Simulation summary

phonons alone in PBEsol, at 300 K gives ZrGa3 [I4/mmm] an electron mean free path at 300 K of 12.3 nm. phonons alone in PBEsol, at 300 K predicts that Ni3SnSbS2 [R-3m] has an electron mean free path at 300 K of 9.7 nm. phonons alone in PBEsol, at 300 K gives ordered Mg0.5Zn0.5Pt [P4/mmm] an electron mean free path at 300 K of 36.1 nm. phonons alone in PBEsol, at 300 K predicts that Ti2Ge2SbTe [P4mm] has an electron mean free path at 300 K of 9.9 nm. phonons alone in PBEsol, at 300 K gives KCu2S2 [I4/mmm] an electron mean free path at 300 K of 4.9 nm. phonons alone in PBEsol, at 300 K gives MoAlSi [Fdd2] an electron mean free path at 300 K of 5.3 nm. phonons alone in r2SCAN, at 300 K predicts that Sc2GeTe [R-3m] has an electron mean free path at 300 K of 25.4 nm. phonons alone in r2SCAN, at 300 K predicts that La3SnO [Pm-3m] has an electron mean free path at 300 K of 2.7 nm. phonons alone in PBEsol, at 300 K predicts that LaRuGeH [P4/nmm] has an electron mean free path at 300 K of 6.7 nm. phonons alone in PBEsol, at 300 K gives Zr6AgBi2 [P-62m] an electron mean free path at 300 K of 3.0 nm. phonons alone in PBEsol, at 300 K predicts that YZnAl [P-3m1] has an electron mean free path at 300 K of 6.0 nm. phonons alone in PBEsol, at 300 K gives TiCuSn [P6_3mc] an electron mean free path at 300 K of 5.7 nm. phonons alone in PBEsol, at 300 K gives Ni2ZrSb [P6_3/mmc] an electron mean free path at 300 K of 4.3 nm. phonons alone in PBEsol, at 300 K predicts that δ-Ni2Al3 has an electron mean free path at 300 K of 28.4 nm. phonons alone in PBEsol, at 300 K predicts that CaTc2P2 [I4/mmm] has an electron mean free path at 300 K of 7.3 nm. phonons alone in PBEsol, at 300 K predicts that Li2ZnGe [P6_3/mmc] has an electron mean free path at 300 K of 19.1 nm. phonons alone in PBEsol, at 300 K predicts that LiLuPd2 [P4/mmm] has an electron mean free path at 300 K of 23.4 nm. phonons alone in PBEsol, at 300 K gives ThTe [P-6m2] an electron mean free path at 300 K of 8.5 nm. phonons alone in PBEsol, at 300 K gives KYbIn5 [P4/mmm] an electron mean free path at 300 K of 5.9 nm. phonons alone in PBEsol, at 300 K gives CaMgCd2 [Fm-3m] an electron mean free path at 300 K of 8.2 nm. phonons alone in PBEsol, at 300 K predicts that B1 titanium carbide has an electron mean free path at 300 K of 22.2 nm. phonons alone in PBEsol, at 300 K predicts that C15 CaPd2 [Fd-3m] has an electron mean free path at 300 K of 8.2 nm. phonons alone in PBEsol, at 300 K predicts that TaMo [Cmmm] has an electron mean free path at 300 K of 12.8 nm. phonons alone in PBEsol, at 300 K gives Nb4C3 [Pm-3m] an electron mean free path at 300 K of 3.7 nm.